Calculated properties

At the PBEsol level, tetragonal Ti2ScRbO6 (I-42m) shows a hole mass (harmonic mean over directions) of 1.067 m_e.